First-principles data

## C1 Ge2 O1 S1 [Cc, #9], -1.5% biaxial strain in the (001) plane
PBE results
maximum distance from C to its first-shell neighbors: 1.893 angstrom
strain perpendicular to the (001) plane: 0.265 %